First-principles data

Formula	Symmetry	observed	Theory	Computed band gap [eV]
Al1 Fe3 Li4 Mn8 O16	Pmmm, orthorhombic	-	r²SCAN+U	0.00
Ba2CuSb	Fm-3m	-	hybrid DFT (HSE06)	0.61
Al1 N5 Ti3	P-1, triclinic	-	DFT (r2SCAN)	0.86
wurtzite AlN	P63mc	band gap = 6.2 eV (adamantine, 300 K)	GW (G0W0 from r²SCAN)	6.37
As2 Ba1 O5 Zn1	P-1, triclinic	-	DFT (r2SCAN)	4.16
Al1 F1 O2 Sr1	Cc, monoclinic	-	DFT (r2SCAN)	4.43
Be(NO3)2	I-42d	-	hybrid DFT (HSE06)	5.87
Ac2 O4 Ra1	Fd-3m, cubic	-	hybrid DFT (HSE06)	3.83